Relaxed structures from a DFT study of the recoil ejection of MoN from the surface of initially bare Mo(110), then modified (added N: 7.2 per nm²); 1 Mo-N and 2 N-Mo bonds to the surface and whose Mo lies 1.01 Å below the highest atom

They can include metastable forms, forms that only their symmetry keeps from distorting, and reference structures, such as a clean host or a free molecule. Many lattices were held, and may come from another functional. Learned potentials proposed many of the starting structures, and made any amorphous part.

A slab (60 Mo and 6 N atoms), relaxed in r2SCAN with the first 24 atoms held:
66
Lattice="10.4275 0 0 -3.7918 8.0437 0 0 0 24" pbc="T T F"
Mo 1.422 0.67 2
Mo 6.636 0.67 2
Mo -0.948 2.011 2
Mo 4.266 2.011 2
Mo 1.896 3.352 2
Mo 7.11 3.352 2
Mo -0.474 4.692 2
Mo 4.74 4.692 2
Mo -2.844 6.033 2
Mo 2.37 6.033 2
Mo 0 7.373 2
Mo 5.214 7.373 2
Mo 0 0 4.223
Mo 5.214 0 4.223
Mo 2.844 1.341 4.223
Mo 8.058 1.341 4.223
Mo 0.474 2.681 4.223
Mo 5.688 2.681 4.223
Mo -1.896 4.022 4.223
Mo 3.318 4.022 4.223
Mo 0.948 5.363 4.223
Mo 6.162 5.363 4.223
Mo -1.422 6.703 4.223
Mo 3.792 6.703 4.223
Mo 1.408 0.668 6.447
Mo 6.646 0.656 6.441
Mo 9.474 2.019 6.441
Mo 1.894 3.362 6.433
Mo -0.471 4.686 6.45
Mo 4.735 4.703 6.444
Mo -2.837 6.016 6.439
Mo -0.004 7.386 6.423
Mo 4.274 2.011 6.452
Mo 7.111 3.35 6.463
Mo 2.366 6.027 6.452
Mo 5.211 7.367 6.461
Mo 2.838 1.357 8.605
Mo 5.702 2.694 8.594
Mo 0.934 5.389 8.617
Mo 6.623 8.039 8.595
Mo 5.232 0.008 8.71
Mo 8.068 1.327 8.741
Mo 0.472 2.663 8.724
Mo -1.852 4.021 8.666
Mo 3.34 4.017 8.723
Mo 6.172 5.346 8.749
Mo -1.435 6.701 8.7
Mo 3.767 6.668 8.665
Mo -0.011 7.412 10.749
Mo 6.614 0.833 10.771
Mo 1.861 3.413 10.755
Mo 7.49 6.163 10.778
Mo 1.567 0.734 10.919
Mo 4.117 1.941 10.911
Mo 7.44 3.445 10.927
Mo 4.929 7.178 10.933
Mo 9.589 1.69 10.983
Mo 4.906 4.4 10.986
Mo -0.393 4.68 11.05
Mo 2.322 5.945 11.041
N 5.804 2.644 11.705
N 6.585 7.93 11.712
N -1.358 3.303 12.017
N 3.999 5.833 12.018
N 0.626 6.044 12.044
N 2.542 1.98 12.062
